{"compound": "reaction Ir(EtCp)(CO)2* → Ir(CO)2* + (EtCp)* on Ir(111) precovered with 1.9 (EtCp) per nm²", "system": "1.61 nm² cell", "method": "rev-vdW-DF2", "remark": "this method missed its lab check on clean surfaces' barriers; the barrier may be too high, as the path starts above the reactants' lowest state", "energy of the transition state relative to the gas-phase reactant [eV]": -2.25, "energy of the transition state less that on the clean surface, both relative to the gas [eV]": 1.00}
{"compound": "reaction Mo(PhEt)2* → Mo(PhEt)* + PhEt* on Mo(110) precovered with 9.1 CO per nm²", "system": "1.75 nm² cell, PhEt: ethylbenzene", "method": "optB88-vdW//rev-vdW-DF2", "remark": "the same calculation in rev-vdW-DF2 missed its lab check on clean surfaces' barriers; the path may rise further; any barrier to entering the layer is left out; only an estimate, as no saddle converged", "energy of the transition state relative to the gas-phase reactant [eV]": -1.00}
{"compound": "the reaction Rh(MeCp)(chd)* → Rh(cyclo[C(CH2)CHCHCHCH])(chd)* + H* on Rh(111) precovered with 1.3 (MeCp) per nm²", "system": "1.57 nm² cell, chd: 1,3-cyclohexadiene", "method": "RPBE//rev-vdW-DF2", "remark": "any barrier to entering the layer is left out", "energy of the transition state relative to the gas-phase reactant [eV]": 1.49}
{"compound": "HCOOH* decomposition into HCO* and OH* on the Ru(0001) surface carrying 1.3 chd per nm²", "system": "1.59 nm² cell, chd: 1,3-cyclohexadiene", "method": "RPBE//rev-vdW-DF2", "remark": "the search may have missed a lower arrangement of the layer; any barrier to entering the layer is left out", "energy of the transition state relative to the gas-phase reactant [eV]": 0.49}